First-principles data

CuFeO2 (space group I-42d) / r²SCAN+U / ΔHf -1.18 eV per atom [measured: CuFeO2 (hexagonal): formation enthalpy -513 kJ/mol, or -1.329 eV/atom (298 K)]
Sr₂RhSe₃F (space group P2₁/c, No. 14) / DFT (r2SCAN) / ΔHf -2.04 eV per atom
Ta₃O₄N (space group P-1, No. 2) / DFT (r2SCAN) / ΔHf -2.42 eV per atom
La₂ScN₃ (space group P6₃/mmc, No. 194) / DFT (r2SCAN) / ΔHf -1.56 eV per atom
Mo₂SiO₇ (space group P4/mbm, No. 127) / r²SCAN+rVV10 / ΔHf -2.10 eV per atom
Cs4CuGaTe4 (space group I-4) / r²SCAN+rVV10 / ΔHf -0.88 eV per atom
AgCuFe₂Se₄ (space group I-4, No. 82) / HSEsol / ΔHf -0.39 eV per atom
Mg₄In₂O₆(O₂) (space group Cm, No. 8) / DFT (r2SCAN) / ΔHf -2.24 eV per atom
PtWCl6 (space group C2/m) / HSE06+D3 / ΔHf -0.76 eV per atom
ZrMo₂N₄ (space group Pca2₁, No. 29), without spin polarization / DFT (r2SCAN) / ΔHf -1.06 eV per atom
NiPdO₃ (space group Cmmm, No. 65) / DFT (r2SCAN) / ΔHf -0.77 eV per atom
Zn₃WO₅ (space group Pmc2₁, No. 26) / DFT (r2SCAN) / ΔHf -1.75 eV per atom
ZnHfO3 (space group Pca21) / DFT (r2SCAN) / ΔHf -2.87 eV per atom
Co₄MnO₈ (space group P2₁/c, No. 14) / hybrid DFT (HSE06) / ΔHf -1.32 eV per atom
LiTa₁₂O₁₂ (space group P4/mmm, No. 123) / DFT (r2SCAN) / ΔHf -2.07 eV per atom
Nb2FeCo (space group Fm-3m) / DFT (r2SCAN) / ΔHf -0.02 eV per atom
Ba₃Sn₃Bi₄ (space group Pm, No. 6) / DFT (r2SCAN) / ΔHf -0.56 eV per atom
T2-MgAl2C2 (space group P-3m1) / r²SCAN+rVV10 / ΔHf -0.20 eV per atom
Zn₂Ga₃Ge₅ (space group P-3m1, No. 164) / DFT (r2SCAN) / ΔHf 0.04 eV per atom
La₃AlO (space group Pm-3m, No. 221) / SCAN / ΔHf -1.46 eV per atom
Nb₃NiSi₂ (space group I4/mmm, No. 139) / DFT (r2SCAN) / ΔHf -0.61 eV per atom
GeAs₂S₅ (space group P2₁/c, No. 14) / r²SCAN+rVV10 / ΔHf -0.25 eV per atom
InTi2RuO5 (space group Cmcm) / r²SCAN+U / ΔHf -2.24 eV per atom
NbNi3Se5 (space group P21/m) / r²SCAN+rVV10 / ΔHf -0.53 eV per atom
Rh₂Si₂Se (space group P-1, No. 2) / r²SCAN+rVV10 / ΔHf -0.67 eV per atom
Sn₂GeAs₄ (space group P-1, No. 2) / r²SCAN+rVV10 / ΔHf -0.05 eV per atom
CdIn₂SnBi₄ (space group I-42m, No. 121) / r²SCAN+rVV10 / ΔHf 0.02 eV per atom
MoSi₃ (space group I4/mmm, No. 139) / DFT (r2SCAN) / ΔHf -0.06 eV per atom
EuTa2S6 (space group P-1) / DFT (r2SCAN) / ΔHf -1.39 eV per atom
Mn₂Ga₂Sn₃Si₂ (space group I4/mmm, No. 139) / DFT-PBEsol / ΔHf -0.18 eV per atom
CaYAl₂Ta₄O₁₂ (space group Pmmm, No. 47) / r²SCANh / ΔHf -3.05 eV per atom
Rb8Ag2WS8 (space group C2) / DFT (r2SCAN) / ΔHf -1.05 eV per atom